Computed values

HSE gives Sr₂LaTaO₆ in R3̄ a formation energy of -3.18 eV/atom.
evGW@r²SCAN predicts that Ba3Bi2O5Se in P4/mmm has a calculated band gap of 0.73 eV.
r²SCAN predicts that Pb₃Ge₅ in Amm2 (ε_biax = +2.25% in the (010) plane) has a density of states within about 0.2 eV of the Fermi level of 0.217 states/eV per atom, an energy relative to the unstrained cell of 6.898 meV/atom and a mean in-plane stress, positive in tension of 1.350 GPa.
r²SCAN predicts that SnGe₄C in I4̄m2 (ε_biax = +0.75% in the (001) plane) has a calculated band gap of 0.00 eV.
GGA-PBEsol predicts that Sr₂Ag₂SeTeF₂ in P4mm has a calculated smallest direct gap of 1.020 eV.
AM05 predicts that NaLiSnO3 in C2 (remark: doubtful) has a hole mass (harmonic mean over directions) of 2.758 m_e.
PBEsol+DMFT predicts that Pd₂Tl₃ in P3̄m1 (ε_biax = -0.8% in the (101̄0) plane) has a largest lasting moment of a d shell in the paramagnet of 0.000 μB, a largest instantaneous moment of a d shell of 0.671 μB and a mass enhancement of the quasiparticles of 1.011.
WC gives CsAgTe in P6₃/mmc a mean electron effective mass of 0.07 m_e.